Calculated properties

## Ca2MgCd [P4/mmm]
DFT (PBEsol) results
resistivity of a square wire of width 8 nm at room temperature: 20.1 uOhm cm
electron–phonon resistivity ρe-ph at room temperature times mass density: 39.4 μΩ cm g/cm³

## LaNi4Ga [P-6m2]
DFT (PBEsol) results
resistivity of a square wire of width 8 nm at room temperature: 22.9 uOhm cm

## PbTaS2 [P63/mmc]
DFT (PBEsol) results
resistivity of a square wire of width 8 nm at room temperature: 24.1 uOhm cm

## Sc2HfN [P63/mmc]
DFT (PBEsol) results
resistivity of a square wire of width 8 nm at room temperature: 117.0 uOhm cm

## Li2NiSi [F-43m]
DFT (PBEsol) results
resistivity of a square wire of width 8 nm at room temperature: 16.3 uOhm cm

## Na2MgIn4 [I4/mmm]
DFT (PBEsol) results
resistivity of a square wire of width 8 nm at room temperature: 15.9 uOhm cm

## delta-yttrium dihydride [Fm-3m]
DFT (PBEsol) results
resistivity of a square wire of width 8 nm at room temperature: 23.2 uOhm cm

## Sr2Ga2I [P63/mmc]
DFT (PBEsol) results
resistivity of a square wire of width 8 nm at room temperature: 91.7 uOhm cm

## Th2Al [I4/mcm]
DFT (PBEsol) results
resistivity of a square wire of width 8 nm at room temperature: 34.3 uOhm cm

## Pd6CdPb [Fm-3m]
DFT (PBEsol) results
resistivity of a square wire of width 8 nm at room temperature: 37.7 uOhm cm

## Sr2PdAg3 [Cm]
DFT (PBEsol) results
resistivity of a square wire of width 8 nm at room temperature: 28.0 uOhm cm

## L10 PtZn
DFT (PBEsol) results
resistivity of a square wire of width 8 nm at room temperature: 12.3 uOhm cm

## Ca2Pd3Ge [R-3m]
DFT (PBEsol) results
resistivity of a square wire of width 8 nm at room temperature: 19.7 uOhm cm

## PbThTe [I4/mmm]
DFT (PBEsol) results
resistivity of a square wire of width 8 nm at room temperature: 31.9 uOhm cm

## B2 HoZn
DFT (PBEsol) results
resistivity of a square wire of width 8 nm at room temperature: 85.4 uOhm cm

## AlB2-type zirconium diboride [P6/mmm]
DFT (PBEsol) results
resistivity of a square wire of width 8 nm at room temperature: 28.1 uOhm cm